Simulation summary

Sc5Sb4S [I4/mmm, tetragonal] | DFT (r2SCAN) | calculated band-gap energy (incl. SOC) 0.00 eV
BiGa4As3 [P-43m, cubic] | r2SCAN+rVV10 | calculated band-gap energy (incl. SOC) 0.00 eV
TbRe2SiC [Cmcm] | DFT (r2SCAN) (remark: 4f levels left out) | calculated band-gap energy (incl. SOC) 0.00 eV
Pt2Y5O12 [C2/m, monoclinic] | DFT (r2SCAN) | calculated band-gap energy (incl. SOC) 0.00 eV
ZrHfN [P3m1, trigonal] | DFT (r2SCAN) | calculated band-gap energy (incl. SOC) 0.00 eV
CoHfAs [Pnma, orthorhombic] | DFT (r2SCAN) | calculated band-gap energy (incl. SOC) 0.00 eV
Hf6VSb2 [P-62m] | DFT (r2SCAN) | calculated band-gap energy (incl. SOC) 0.00 eV
ordered PbZr0.75Ti0.25O3 [P1, triclinic] | DFT (r2SCAN) | calculated band-gap energy (incl. SOC) 3.07 eV